Computed values

cubic indium(III) nitride by DFT (LDA) -> ΔEf -0.2 eV atom⁻¹; vs experimental value: InN (P63mc): formation enthalpy -4.8 kcal/mol (298 K)
Cr₂PBr₂I in Pmm2, orthorhombic by rev-vdW-DF2 -> ΔEf -0.4 eV atom⁻¹